Simulation summary

r2SCAN+U gives MgMnIrO6 (P-31c) a heat of formation of -1.54 eV per atom. r2SCAN+U predicts that trigonal radium cobalt niobium oxide Ra<sub>3</sub>CoNb<sub>2</sub>O<sub>9</sub> (No. 164) has a heat of formation of -2.96 eV per atom.